According to DFT (r2SCAN), Zn2CdMgO4 (R3m) (uniaxial [0001] strain of -1%) has a strain-induced change in total energy of 0.753 meV atom⁻¹ and a stress along the uniaxial loading direction (positive for tension) of -1.805 GPa. At the DFT-PBEsol level, Ba3Ge4 (Cmmm) (ε_biax = -1% in the (001) plane) shows a strain-induced change in total energy of 1.124 meV atom⁻¹ and an average in-plane stress (σxx + σyy)/2 (tensile > 0) of -0.651 GPa.